We ran DFT-r2SCAN on an O atom (bonded to 1 In, 1 Ga and 1 Zn; 3.56 Å from the defect) at an O vacancy holding one H (charge -1; as H on metal; the missing O was bonded to 2 In, 1 Ga and 1 Zn; nearest metals In at 1.3 Å, In at 2.1 Å, Ga at 2.3 Å, Zn at 2.7 Å and Ga at 3.4 Å) in a-InGaZnO$_4$ model prepared by cooling at 3 K/ps (remark: not checked against measurements; a learned potential made the glass; metals trap two of the electrons, and in HSE06 such forms are almost never as stable as charge +1; without the cell's charged background, about 0.2 eV higher per unit of positive charge; with the core hole its sign may differ) and found that its initial-state contribution to the O 1s binding energy shift from the average over O atoms in the defect-free film is -0.32 eV and its initial-state contribution to the O 1s binding energy shift, referenced to the same atom with no defect present is -0.08 eV.